Relaxed structures from a DFT study of an O vacancy holding one H in amorphous In-Ta oxide (In:Ta = 5:1)

They can include metastable forms and reference structures, such as a clean host or a free molecule. Learned potentials proposed many of the starting structures, and made any amorphous part.

A periodic cell (In50O100Ta10), relaxed in r2SCAN:
160
Lattice="12.8012 0 0 0 12.8012 0 0 0 12.8012" pbc="T T T"
O 4.658 1.102 0.048
In 11.96 4.609 0.142
In 8.329 4.403 0.282
O 5.416 6.995 0.275
O 10.976 6.413 0.425
O 10.627 9.224 0.43
In 8.603 0.424 0.631
In 4.663 5.016 0.646
O 7.52 2.294 0.651
O 0.857 6.047 0.728
In 12.391 7.894 0.826
O 10.296 1.647 0.861
In 0.894 1.105 0.99
O 7.218 9.53 1.132
In 7.195 7.316 1.475
O 9.998 4.165 1.572
O 1.093 9.126 1.677
O 4.091 9.239 1.682
Ta 5.745 10.942 1.745
Ta 2.308 10.603 1.84
O 7.05 12.273 1.83
O 0.967 11.924 1.923
O 3.982 11.861 1.856
In 4.117 1.297 2.016
O 4.772 3.409 2.019
O 7.24 5.017 2.077
O 9.725 11.925 2.105
O 12.501 3.962 2.218
In 9.467 9.792 2.193
O 3.528 5.81 2.305
O 2.18 1.91 2.445
O 12.179 1.295 2.516
Ta 10.562 2.654 2.483
O 8.991 7.784 2.561
In 6.867 2.921 2.679
In 1.094 5.724 2.699
O 12.248 7.229 2.891
In 11.797 12.065 3.047
O 8.874 1.956 3.145
In 3.951 7.68 3.135
O 5.744 1.289 3.293
O 6.218 7.383 3.32
O 11.471 10.01 3.488
O 5.752 10.419 3.51
In 0.667 2.743 3.738
O 2.372 10.183 3.743
In 3.886 4.263 3.773
In 10.435 6.862 3.789
In 8.366 12.56 3.769
In 0.525 8.863 3.85
O 1.955 7.242 3.984
O 8.49 10.305 4.091
In 7.275 5.694 4.171
O 11.318 2.815 4.347
O 1.765 4.5 4.27
O 9.285 5.225 4.33
O 6.243 3.907 4.559
In 6.931 8.964 4.693
O 10.228 12.401 4.822
O 3.8 12.572 4.756
O 4.496 8.541 4.922
O 0.024 12.272 4.884
In 4.216 10.579 5.159
In 5.242 1.169 5.296
O 7.175 0.236 5.39
O 3.969 2.931 5.436
O 4.481 5.546 5.389
O 11.831 5.768 5.432
O 10.139 8.24 5.415
In 10.28 10.318 5.363
O 0.862 1.91 5.64
In 1.87 12.733 5.572
In 11.491 1.064 5.772
In 10.432 4.255 5.771
In 1.226 6.145 5.824
O 7.376 7.129 5.814
O 0.166 8.213 5.853
O 6.115 10.161 6.218
O 9.959 2.433 6.51
In 4.541 7.347 6.542
Ta 5.395 4.184 6.551
O 2.618 10.825 6.658
O 7.407 4.381 6.861
In 11.197 7.233 6.882
In 2.297 2.83 7.001
In 7.198 11.726 6.996
O 5.96 2.229 7.061
O 2.511 7.305 7.055
O 9.04 10.584 7.136
O 2.846 0.838 7.223
O 1.077 4.529 7.176
In 1.357 9.252 7.165
In 8.143 2.393 7.407
O 9.595 5.734 7.425
O 12.44 10.541 7.51
O 5.769 5.933 7.557
Ta 7.72 6.284 7.59
O 11.664 0.333 7.667
O 3.974 3.969 7.814
O 5.295 11.965 8.132
O 7.785 0.524 8.235
O 7.968 8.163 8.234
O 4.518 8.651 8.166
O 12.623 6.501 8.32
O 10.724 8.694 8.423
In 3.141 11.941 8.445
Ta 9.091 9.565 8.772
Ta 12.098 11.793 8.822
In 5.516 1.122 9.011
O 11.384 4.131 8.969
Ta 0.402 4.729 9.064
O 1.497 3.018 9.198
O 8.748 3.307 9.161
In 3.192 7.47 9.243
O 1.412 8.749 9.17
In 5.483 10.04 9.243
O 1.183 12.085 9.25
O 7.907 5.841 9.517
O 7.498 10.682 9.495
O 2.121 5.694 9.61
O 10.188 11.386 9.552
Ta 9.722 4.762 9.728
In 12.208 7.979 9.789
O 3.584 0.65 9.948
In 3.85 4.326 9.949
O 5.351 2.928 10.018
O 4.736 6.203 10.001
In 8.44 12.687 10.089
O 12.146 0.795 10.226
In 1.49 1.224 10.223
O 10.531 6.602 10.163
O 3.633 10.67 10.163
O 12.35 10.299 10.481
O 6.567 0.519 10.793
O 9.204 9.163 10.823
O 6.063 8.676 10.919
O 0.132 4.966 11.002
In 1.592 9.791 11.004
In 6.434 6.417 11.06
O 9.468 1.254 11.264
O 2.925 7.999 11.349
O 9.821 4.29 11.545
O 0.319 7.989 11.643
In 1.811 6.17 11.726
In 10.694 10.698 11.708
Ta 11.253 1.227 11.829
In 7.383 10.041 11.794
In 3.821 12.298 11.772
In 6.063 2.279 11.868
In 9.841 7.446 11.916
O 3.238 4.618 11.994
O 1.904 0.546 12.123
O 8.713 11.599 12.072
O 6.355 4.44 12.165
In 4.455 8.808 12.42
O 12.507 2.53 12.492
O 8.059 6.599 12.473
O 5.405 10.824 12.52
O 11.598 12.385 12.614
O 2.581 10.601 12.655

A periodic cell (HIn50O99Ta10, charge +1), relaxed in r2SCAN:
160
Lattice="12.8012 0 0 0 12.8012 0 0 0 12.8012" pbc="T T T"
O 4.648 1.103 0.041
In 11.925 4.615 0.121
In 8.302 4.421 0.277
O 5.4 7.007 0.272
O 10.949 6.424 0.444
O 10.608 9.246 0.452
In 8.582 0.454 0.604
In 4.653 5.024 0.65
O 7.512 2.313 0.651
O 0.825 6.026 0.728
In 12.373 7.901 0.836
O 10.318 1.624 0.896
In 0.92 1.121 0.998
O 7.256 9.543 1.124
In 7.173 7.31 1.476
O 9.947 4.164 1.58
O 1.099 9.126 1.669
O 4.099 9.251 1.677
Ta 5.741 10.974 1.749
Ta 2.32 10.587 1.841
O 7.067 12.28 1.82
O 0.975 11.926 1.94
O 3.988 11.877 1.873
In 4.122 1.312 2.01
O 4.769 3.413 2.021
O 7.205 5.027 2.075
In 9.313 9.816 2.123
O 9.717 11.92 2.09
O 12.44 3.919 2.201
O 3.516 5.815 2.311
O 2.186 1.932 2.454
Ta 10.572 2.683 2.481
O 12.204 1.271 2.576
O 8.949 7.819 2.593
In 6.871 2.926 2.686
In 1.102 5.736 2.695
O 12.252 7.245 2.896
In 11.75 12.047 2.871
In 3.961 7.692 3.138
O 8.883 1.95 3.164
O 5.753 1.284 3.284
O 6.21 7.4 3.323
O 5.805 10.4 3.499
O 11.622 10.091 3.593
In 0.649 2.744 3.738
O 2.424 10.158 3.729
In 3.869 4.252 3.772
In 10.424 6.899 3.778
In 8.458 12.606 3.788
In 0.569 8.851 3.866
O 1.965 7.226 4
O 8.56 10.375 4.116
In 7.227 5.702 4.177
O 1.733 4.487 4.262
O 9.244 5.277 4.302
O 11.28 2.885 4.365
O 6.224 3.893 4.568
In 6.989 8.976 4.696
H 0.495 11.944 4.756
O 10.519 12.451 4.761
O 3.841 12.565 4.813
O 4.506 8.545 4.929
In 4.265 10.575 5.172
In 5.282 1.181 5.283
O 7.261 0.273 5.398
O 3.931 2.913 5.436
O 4.465 5.539 5.386
O 11.806 5.794 5.422
O 10.13 8.262 5.41
In 10.358 10.331 5.375
O 0.737 1.766 5.589
In 1.874 12.65 5.574
In 10.353 4.34 5.768
In 1.2 6.133 5.841
O 7.35 7.138 5.821
In 11.384 1.262 5.852
O 0.17 8.202 5.865
O 6.16 10.168 6.218
In 4.527 7.348 6.539
O 9.887 2.535 6.555
Ta 5.359 4.186 6.559
O 2.656 10.783 6.68
O 7.376 4.394 6.871
In 11.188 7.252 6.878
In 2.259 2.797 6.991
In 7.22 11.743 6.997
O 5.93 2.225 7.064
O 1.032 4.477 7.149
O 2.502 7.278 7.066
O 9.084 10.614 7.12
O 2.736 0.808 7.224
In 1.367 9.234 7.172
O 9.569 5.755 7.42
O 12.429 10.563 7.431
In 8.084 2.433 7.462
O 11.673 0.334 7.634
O 5.74 5.935 7.565
Ta 7.692 6.301 7.6
O 3.939 3.956 7.815
O 5.296 11.972 8.117
O 7.787 0.539 8.246
O 7.972 8.185 8.221
O 4.502 8.649 8.166
O 12.613 6.478 8.306
O 10.737 8.705 8.425
In 3.142 11.926 8.447
Ta 9.101 9.582 8.759
Ta 12.096 11.782 8.794
In 5.512 1.108 9.026
O 11.357 4.128 8.982
Ta 0.385 4.71 9.064
O 1.446 2.991 9.184
O 8.708 3.319 9.217
In 3.18 7.458 9.245
O 1.395 8.739 9.175
In 5.488 10.034 9.223
O 1.17 12.063 9.233
O 7.896 5.864 9.523
O 7.503 10.694 9.475
O 10.191 11.398 9.538
O 2.104 5.672 9.606
Ta 9.709 4.771 9.748
In 12.205 7.952 9.789
O 3.57 0.645 9.937
O 5.345 2.924 10.011
In 3.848 4.326 9.953
O 4.722 6.204 10.006
In 8.45 12.7 10.095
O 12.125 0.751 10.233
In 1.474 1.202 10.212
O 10.52 6.607 10.17
O 3.643 10.668 10.167
O 12.346 10.31 10.457
O 6.577 0.525 10.808
O 9.213 9.176 10.813
O 6.059 8.686 10.912
O 0.112 4.966 10.999
In 1.58 9.786 11.009
In 6.42 6.432 11.061
O 9.479 1.25 11.301
O 2.906 7.992 11.352
O 9.831 4.306 11.566
In 1.798 6.16 11.731
O 0.295 7.998 11.653
In 10.701 10.696 11.701
In 7.38 10.055 11.777
In 3.817 12.296 11.767
Ta 11.271 1.199 11.851
In 6.051 2.291 11.868
In 9.829 7.46 11.919
O 3.229 4.615 11.998
O 1.892 0.536 12.116
O 8.722 11.602 12.072
O 6.338 4.449 12.157
In 4.441 8.821 12.408
O 12.509 2.518 12.492
O 8.047 6.61 12.473
O 5.418 10.825 12.531
O 2.593 10.599 12.652
O 11.614 12.362 12.663

A periodic cell (HIn50O99Ta10, charge +1), relaxed in HSE06:
160
Lattice="12.8012 0 0 0 12.8012 0 0 0 12.8012" pbc="T T T"
O 4.654 1.082 0.038
In 11.945 4.612 0.135
In 8.297 4.41 0.272
O 5.418 7.003 0.275
O 10.972 6.418 0.421
O 10.597 9.238 0.441
In 8.556 0.44 0.598
O 7.495 2.302 0.648
In 4.653 5.036 0.657
O 0.838 6.028 0.743
In 12.37 7.897 0.835
O 10.295 1.569 0.896
In 0.904 1.099 0.995
O 7.249 9.537 1.109
O 9.962 4.119 1.538
In 7.18 7.303 1.478
O 1.08 9.131 1.669
O 4.073 9.243 1.662
Ta 5.715 10.978 1.741
Ta 2.301 10.579 1.837
O 7.055 12.266 1.822
O 0.958 11.915 1.945
O 3.975 11.875 1.878
In 4.107 1.332 1.989
O 4.75 3.431 2.024
O 7.229 5.015 2.077
In 9.262 9.816 2.085
O 9.712 11.891 2.1
O 12.44 3.908 2.2
O 3.548 5.837 2.328
O 2.17 1.907 2.435
Ta 10.57 2.651 2.462
O 12.19 1.253 2.564
O 8.965 7.822 2.566
In 6.857 2.932 2.676
In 1.088 5.744 2.708
O 12.246 7.254 2.899
In 11.738 12.036 2.879
O 8.876 1.942 3.147
In 3.958 7.707 3.145
O 5.721 1.313 3.273
O 6.228 7.399 3.324
O 5.781 10.372 3.474
In 0.646 2.74 3.722
O 2.424 10.145 3.717
O 11.667 10.115 3.656
In 3.872 4.274 3.781
In 10.422 6.932 3.783
In 8.468 12.599 3.784
In 0.573 8.847 3.883
O 1.957 7.219 4.004
O 8.547 10.354 4.1
O 1.736 4.48 4.237
In 7.246 5.706 4.171
O 11.266 2.868 4.342
O 9.262 5.306 4.297
O 6.229 3.92 4.559
In 6.963 8.979 4.694
H 0.52 11.938 4.795
O 10.508 12.453 4.76
O 4.504 8.538 4.938
O 3.852 12.563 4.862
In 4.257 10.571 5.175
In 5.291 1.186 5.272
O 7.245 0.241 5.369
O 3.949 2.922 5.439
O 4.452 5.534 5.405
O 11.818 5.793 5.442
O 10.166 8.264 5.416
In 10.322 10.327 5.354
O 0.728 1.782 5.573
In 1.882 12.668 5.594
In 10.366 4.342 5.737
O 7.37 7.142 5.812
In 11.383 1.261 5.856
In 1.207 6.144 5.858
O 0.197 8.198 5.885
O 6.153 10.189 6.195
O 9.891 2.55 6.534
Ta 5.365 4.187 6.555
In 4.52 7.346 6.55
O 2.671 10.776 6.701
O 7.373 4.394 6.87
In 11.202 7.249 6.888
In 2.268 2.814 6.996
In 7.214 11.747 6.993
O 5.947 2.221 7.056
O 2.511 7.285 7.081
O 9.075 10.607 7.118
O 2.707 0.826 7.241
O 1.06 4.494 7.161
In 1.379 9.237 7.195
O 9.57 5.757 7.414
In 8.099 2.44 7.464
O 5.752 5.943 7.544
O 12.472 10.556 7.484
O 11.667 0.305 7.619
Ta 7.7 6.303 7.585
O 3.963 3.949 7.822
O 5.3 11.981 8.132
O 7.81 0.536 8.226
O 7.991 8.181 8.21
O 4.524 8.634 8.187
O 12.621 6.483 8.323
O 10.737 8.703 8.427
In 3.14 11.938 8.452
Ta 9.103 9.579 8.757
Ta 12.104 11.785 8.807
In 5.506 1.114 9.03
O 11.374 4.15 9
Ta 0.396 4.716 9.079
O 1.428 2.994 9.184
O 8.727 3.341 9.191
O 1.409 8.734 9.192
In 5.476 10.043 9.235
O 1.172 12.091 9.236
In 3.188 7.463 9.261
O 7.898 5.876 9.51
O 7.498 10.683 9.47
O 10.19 11.388 9.539
O 2.119 5.675 9.621
Ta 9.71 4.791 9.733
In 12.208 7.958 9.79
O 3.568 0.64 9.939
O 5.312 2.91 10.033
In 3.871 4.352 9.959
O 4.742 6.217 10.008
In 8.45 12.694 10.079
O 12.122 0.756 10.232
In 1.47 1.21 10.203
O 10.525 6.621 10.173
O 3.643 10.678 10.169
O 12.35 10.308 10.464
O 6.596 0.554 10.783
O 9.207 9.171 10.812
O 6.059 8.692 10.92
O 0.133 4.96 11.014
In 1.575 9.767 11.025
In 6.434 6.428 11.064
O 9.478 1.236 11.284
O 2.914 7.993 11.368
O 9.785 4.334 11.543
In 1.799 6.163 11.74
O 0.297 7.995 11.655
In 10.693 10.682 11.692
Ta 11.257 1.183 11.845
In 7.379 10.051 11.772
In 3.784 12.297 11.765
In 6.043 2.286 11.869
In 9.827 7.449 11.919
O 3.247 4.65 11.999
O 1.888 0.576 12.111
O 8.708 11.598 12.068
O 6.335 4.446 12.167
In 4.46 8.801 12.412
O 12.469 2.504 12.512
O 8.048 6.613 12.477
O 5.405 10.812 12.538
O 11.603 12.345 12.636
O 2.557 10.626 12.652

A periodic cell (In50O100Ta10), relaxed in HSE06:
160
Lattice="12.8012 0 0 0 12.8012 0 0 0 12.8012" pbc="T T T"
O 4.663 1.085 0.042
In 11.995 4.606 0.156
In 8.324 4.398 0.286
O 5.434 6.993 0.281
O 11.007 6.403 0.401
O 10.632 9.216 0.421
In 8.578 0.402 0.638
O 7.507 2.28 0.65
In 4.668 5.028 0.655
O 0.883 6.058 0.739
In 12.4 7.887 0.818
O 10.27 1.593 0.852
In 0.883 1.088 0.983
O 7.186 9.527 1.118
O 10.018 4.119 1.538
In 7.204 7.333 1.48
O 1.074 9.132 1.679
O 4.062 9.23 1.667
Ta 5.729 10.939 1.738
Ta 2.295 10.599 1.833
O 7.041 12.258 1.841
O 0.957 11.917 1.927
O 3.969 11.855 1.859
In 4.103 1.313 1.99
O 4.755 3.424 2.023
O 7.263 5 2.084
O 9.723 11.905 2.122
O 12.527 3.965 2.215
In 9.501 9.79 2.201
O 3.568 5.829 2.324
O 2.167 1.887 2.426
O 12.167 1.281 2.497
Ta 10.554 2.615 2.462
O 9.015 7.795 2.538
In 6.853 2.923 2.67
In 1.079 5.726 2.708
O 12.239 7.231 2.889
O 8.873 1.942 3.129
In 3.944 7.694 3.138
In 11.808 12.061 3.072
O 5.713 1.313 3.277
O 6.241 7.384 3.324
O 11.478 10.017 3.511
O 5.724 10.392 3.489
In 0.669 2.741 3.722
O 2.363 10.172 3.731
In 3.889 4.279 3.782
In 10.434 6.889 3.799
In 8.381 12.536 3.772
In 0.524 8.851 3.852
O 1.945 7.232 3.982
O 8.484 10.282 4.088
In 7.284 5.695 4.168
O 11.311 2.798 4.321
O 1.772 4.497 4.251
O 9.295 5.256 4.328
O 6.252 3.922 4.555
In 6.909 8.967 4.692
O 10.231 12.384 4.834
O 3.803 12.573 4.814
O 4.489 8.533 4.927
O 0.034 12.324 4.885
In 4.203 10.575 5.158
In 5.256 1.175 5.277
O 7.16 0.203 5.359
O 3.988 2.934 5.439
O 4.476 5.537 5.405
O 10.173 8.24 5.426
In 10.245 10.308 5.365
O 11.836 5.767 5.45
O 0.874 1.941 5.625
In 1.869 12.757 5.593
In 10.44 4.253 5.733
In 11.487 1.064 5.782
In 1.23 6.155 5.835
O 7.386 7.13 5.81
O 0.186 8.213 5.859
O 6.103 10.181 6.194
O 9.958 2.448 6.487
Ta 5.399 4.178 6.548
In 4.534 7.342 6.549
O 2.619 10.82 6.668
O 7.401 4.379 6.865
In 11.205 7.224 6.896
In 2.297 2.847 7.002
In 7.185 11.73 6.991
O 5.974 2.219 7.055
O 2.517 7.313 7.06
O 9.02 10.575 7.142
O 1.099 4.55 7.189
In 1.359 9.254 7.178
O 2.783 0.848 7.259
In 8.157 2.398 7.414
O 9.589 5.741 7.425
O 5.772 5.935 7.54
O 12.461 10.54 7.537
Ta 7.719 6.285 7.58
O 11.666 0.314 7.664
O 3.993 3.956 7.821
O 5.296 11.972 8.144
O 7.808 0.518 8.213
O 7.981 8.158 8.23
O 4.539 8.637 8.181
O 12.627 6.509 8.335
O 10.72 8.694 8.425
In 3.138 11.943 8.447
Ta 9.088 9.559 8.778
Ta 12.103 11.791 8.831
In 5.507 1.126 9.016
O 11.398 4.158 8.995
O 8.767 3.33 9.136
Ta 0.413 4.732 9.079
O 1.464 3.016 9.193
O 1.423 8.748 9.177
In 3.198 7.478 9.252
In 5.472 10.043 9.256
O 1.183 12.088 9.255
O 7.903 5.854 9.51
O 7.49 10.671 9.498
O 2.14 5.696 9.619
O 10.186 11.375 9.551
Ta 9.717 4.786 9.716
In 12.209 7.985 9.79
O 3.581 0.638 9.95
O 5.319 2.914 10.04
In 3.882 4.36 9.953
O 4.759 6.224 10.004
In 8.441 12.683 10.072
O 12.152 0.789 10.228
In 1.488 1.222 10.203
O 10.532 6.62 10.169
O 3.632 10.675 10.161
O 12.348 10.289 10.482
O 6.589 0.551 10.767
O 9.2 9.159 10.83
O 6.066 8.685 10.931
O 0.16 4.963 11.017
In 1.589 9.778 11.009
In 6.449 6.417 11.071
O 9.481 1.245 11.227
O 2.936 8.005 11.358
O 9.761 4.325 11.523
O 0.327 7.988 11.638
In 1.82 6.176 11.73
In 10.687 10.684 11.7
Ta 11.242 1.208 11.821
In 7.38 10.043 11.797
In 3.79 12.298 11.773
In 6.06 2.275 11.87
In 9.842 7.434 11.922
O 3.265 4.657 11.993
O 1.901 0.588 12.114
O 8.701 11.602 12.068
O 6.356 4.438 12.176
In 4.473 8.79 12.423
O 12.466 2.519 12.509
O 8.06 6.61 12.486
O 5.383 10.821 12.523
O 11.585 12.365 12.589
O 2.538 10.629 12.652

A periodic cell (HIn50O99Ta10, charge -1), relaxed in r2SCAN:
160
Lattice="12.8012 0 0 0 12.8012 0 0 0 12.8012" pbc="T T T"
In 11.954 4.618 0.187
In 8.307 4.44 0.345
O 5.407 6.997 0.256
O 10.98 6.434 0.478
O 10.666 9.263 0.481
In 8.548 0.425 0.63
O 7.532 2.346 0.666
In 4.672 5.031 0.684
O 0.869 6.102 0.759
In 12.41 7.93 0.845
O 10.301 1.596 0.892
In 0.885 1.067 1.014
O 7.096 9.521 1.023
O 6.797 12.349 1.394
In 7.194 7.404 1.484
O 10.004 4.139 1.616
O 4.111 9.22 1.578
Ta 5.715 10.924 1.632
O 3.973 11.896 1.668
O 1.092 9.101 1.796
Ta 2.354 10.549 1.787
O 1.051 11.92 1.937
In 4.135 1.284 1.974
O 4.763 3.411 2.059
O 7.156 5.033 2.103
O 9.431 12.009 2.146
O 12.54 3.991 2.226
O 3.541 5.841 2.341
In 9.688 9.954 2.348
O 2.193 1.918 2.448
Ta 10.57 2.606 2.495
O 12.222 1.271 2.619
O 8.958 7.998 2.632
In 6.878 2.911 2.69
In 1.063 5.764 2.736
O 12.184 7.273 2.934
In 3.917 7.755 3.126
O 5.793 1.227 3.227
O 8.896 1.974 3.202
O 6.225 7.457 3.315
O 5.891 10.494 3.44
O 11.512 10.201 3.579
O 2.762 10.282 3.587
In 0.663 2.767 3.73
In 12.496 12.123 3.656
In 3.844 4.258 3.775
In 10.35 6.929 3.827
O 1.943 7.245 4.017
In 0.471 8.802 3.966
In 8.646 12.633 3.964
In 7.043 5.701 4.214
O 1.749 4.515 4.312
O 9.085 5.362 4.308
O 8.668 10.427 4.301
O 11.244 2.899 4.362
O 6.298 3.746 4.62
In 7.061 9.041 4.645
O 4.517 8.583 4.896
O 3.896 12.648 4.864
O 10.616 12.497 4.952
H 0.868 10.088 5.121
In 4.324 10.638 5.094
In 5.356 1.25 5.236
O 4.681 5.556 5.292
O 11.688 5.715 5.393
O 7.335 0.36 5.459
O 3.933 2.946 5.453
O 10.158 8.277 5.476
In 1.846 12.662 5.471
O 0.72 1.92 5.639
In 10.473 10.348 5.588
In 10.198 4.327 5.684
In 1.194 6.072 5.896
O 7.246 7.168 5.873
In 11.44 1.381 5.959
O 0.116 7.915 6.038
O 6.176 10.196 6.176
In 4.634 7.38 6.49
O 9.851 2.559 6.584
Ta 5.361 4.161 6.585
O 2.694 10.782 6.646
O 7.369 4.382 6.899
In 11.14 7.138 6.929
In 2.239 2.789 7.022
O 2.599 7.226 7.011
In 1.331 9.255 7.01
In 7.208 11.753 7.005
O 5.906 2.216 7.107
O 2.608 0.782 7.23
O 0.995 4.46 7.218
O 9.044 10.622 7.206
O 12.196 10.588 7.293
In 8.058 2.419 7.504
O 9.519 5.73 7.455
O 5.713 5.893 7.603
Ta 7.652 6.296 7.635
O 11.684 0.409 7.721
O 3.908 3.973 7.809
O 5.304 11.966 8.135
O 4.571 8.607 8.158
O 7.783 0.527 8.277
O 7.94 8.172 8.259
O 12.548 6.395 8.41
O 10.694 8.666 8.438
In 3.128 11.909 8.39
Ta 9.074 9.555 8.805
Ta 12.048 11.761 8.769
O 1.349 8.738 9.036
In 5.49 1.087 9.064
O 11.33 4.062 9.091
Ta 0.357 4.67 9.138
In 3.161 7.425 9.149
O 1.463 2.967 9.237
In 5.467 10.025 9.243
O 1.128 11.959 9.198
O 8.659 3.32 9.257
O 7.485 10.687 9.52
O 10.188 11.401 9.548
O 2.082 5.655 9.621
O 7.861 5.859 9.552
Ta 9.682 4.758 9.798
In 12.191 7.959 9.785
O 3.542 0.594 9.928
O 5.316 2.919 10.012
In 3.821 4.321 9.98
O 4.699 6.191 10.014
O 3.583 10.634 10.081
In 8.448 12.698 10.121
O 12.136 0.737 10.245
In 1.457 1.138 10.195
O 10.485 6.594 10.21
O 12.315 10.265 10.412
O 6.58 0.55 10.829
O 9.222 9.168 10.845
O 6.09 8.643 10.877
In 1.598 9.806 10.872
O 0.126 4.944 11.072
In 6.403 6.423 11.083
O 2.899 7.997 11.244
O 9.482 1.28 11.275
O 9.794 4.309 11.611
O 0.308 7.997 11.634
In 1.808 6.192 11.736
In 10.71 10.69 11.715
In 7.363 10.077 11.764
In 3.788 12.293 11.803
Ta 11.257 1.201 11.855
In 6.062 2.314 11.88
O 3.232 4.647 12.033
In 9.841 7.469 11.971
O 8.742 11.603 12.041
O 1.843 0.487 12.11
O 6.347 4.454 12.171
In 4.441 8.789 12.322
O 5.338 10.803 12.351
O 12.491 2.51 12.537
O 8.062 6.612 12.526
O 2.55 10.542 12.58
O 11.599 12.359 12.627
O 4.528 1.243 12.762

A periodic cell (HIn50O99Ta10, charge -1), relaxed in HSE06:
160
Lattice="12.8012 0 0 0 12.8012 0 0 0 12.8012" pbc="T T T"
In 12.054 4.613 0.251
O 5.427 6.989 0.263
In 8.322 4.419 0.364
O 11.028 6.399 0.466
O 10.67 9.239 0.459
In 8.485 0.371 0.63
O 7.518 2.33 0.674
In 4.663 5.043 0.681
O 0.953 6.216 0.756
In 12.424 7.929 0.841
O 10.245 1.47 0.89
In 0.878 1.076 1.029
O 7.049 9.513 0.994
O 6.74 12.343 1.396
In 7.215 7.424 1.477
O 10.09 4.025 1.603
O 4.086 9.215 1.555
Ta 5.676 10.909 1.618
O 3.951 11.895 1.669
O 1.062 9.142 1.796
Ta 2.335 10.56 1.781
In 4.107 1.295 1.961
O 1.045 11.937 1.959
O 4.733 3.433 2.054
O 7.222 4.99 2.113
O 12.797 4.099 2.191
O 9.346 11.947 2.154
O 3.579 5.863 2.367
In 9.72 9.931 2.356
O 2.176 1.888 2.469
Ta 10.482 2.466 2.502
O 12.194 1.273 2.615
O 9.011 7.982 2.582
In 6.826 2.913 2.676
In 1.187 5.806 2.719
O 12.21 7.289 2.937
In 3.934 7.785 3.131
O 5.727 1.266 3.243
O 8.829 1.894 3.202
O 6.266 7.444 3.307
O 5.869 10.471 3.418
O 11.503 10.223 3.586
O 2.773 10.262 3.572
In 0.651 2.824 3.719
In 12.505 12.122 3.674
In 3.874 4.272 3.803
In 10.388 6.949 3.825
O 1.979 7.286 4.011
In 0.48 8.802 3.969
In 8.609 12.551 3.983
In 7.105 5.709 4.201
O 11.223 2.913 4.296
O 9.135 5.386 4.296
O 8.659 10.37 4.317
O 1.795 4.541 4.352
O 6.279 3.81 4.592
In 7.013 9.044 4.666
O 4.571 8.572 4.903
O 10.598 12.498 4.94
O 3.884 12.632 4.905
H 0.839 10.108 5.102
In 4.3 10.628 5.095
In 5.336 1.229 5.252
O 4.638 5.553 5.341
O 7.289 0.303 5.44
O 11.716 5.709 5.42
O 3.956 2.943 5.467
O 10.221 8.274 5.474
In 1.836 12.684 5.476
O 0.687 1.957 5.619
In 10.464 10.341 5.594
In 10.229 4.334 5.658
In 11.433 1.376 5.947
In 1.217 6.068 5.907
O 7.279 7.162 5.862
O 0.149 7.907 6.046
O 6.151 10.226 6.17
O 9.842 2.564 6.523
In 4.614 7.374 6.506
Ta 5.364 4.166 6.585
O 2.674 10.78 6.653
O 7.364 4.384 6.885
In 11.165 7.129 6.935
In 2.236 2.809 7.022
O 2.602 7.231 7.027
In 1.311 9.268 7.03
In 7.195 11.748 7.028
O 5.927 2.215 7.099
O 2.581 0.804 7.221
O 1.013 4.474 7.247
O 9.033 10.609 7.211
O 12.197 10.597 7.298
O 9.523 5.734 7.449
In 8.074 2.423 7.493
O 5.727 5.903 7.596
Ta 7.66 6.296 7.62
O 11.639 0.4 7.711
O 3.928 3.962 7.822
O 7.953 8.164 8.248
O 4.581 8.603 8.17
O 5.293 11.984 8.158
O 7.803 0.528 8.259
O 12.552 6.395 8.432
O 10.691 8.661 8.437
In 3.114 11.928 8.383
Ta 9.073 9.545 8.808
Ta 12.039 11.772 8.767
O 1.351 8.742 9.042
In 5.481 1.098 9.076
O 11.345 4.082 9.127
O 1.435 2.964 9.24
O 8.684 3.341 9.21
Ta 0.364 4.67 9.164
In 3.163 7.439 9.155
O 1.112 12.002 9.162
In 5.438 10.036 9.259
O 7.862 5.867 9.542
O 7.468 10.673 9.508
O 10.176 11.387 9.544
O 2.096 5.663 9.63
Ta 9.674 4.777 9.792
In 12.187 7.964 9.78
O 3.527 0.592 9.928
O 5.289 2.912 10.038
In 3.847 4.353 9.982
O 4.715 6.213 10.027
O 3.555 10.646 10.067
In 8.447 12.696 10.104
O 12.133 0.736 10.249
In 1.444 1.143 10.194
O 10.489 6.603 10.22
O 12.318 10.285 10.393
O 6.6 0.585 10.81
O 9.215 9.153 10.845
O 6.088 8.644 10.88
In 1.587 9.794 10.883
O 0.165 4.927 11.106
In 6.424 6.41 11.092
O 9.497 1.27 11.232
O 2.908 8.016 11.247
O 9.703 4.333 11.589
O 0.298 8.024 11.618
In 1.824 6.211 11.724
In 10.699 10.662 11.693
In 7.354 10.068 11.752
In 3.753 12.298 11.804
Ta 11.239 1.164 11.858
In 6.055 2.316 11.889
O 3.248 4.676 12.027
In 9.859 7.442 11.989
O 8.719 11.595 12.02
O 1.837 0.542 12.118
O 6.348 4.452 12.194
In 4.464 8.763 12.321
O 5.306 10.798 12.339
O 8.073 6.615 12.541
O 12.428 2.482 12.593
O 2.498 10.584 12.581
O 11.587 12.314 12.595
O 4.535 1.228 12.766
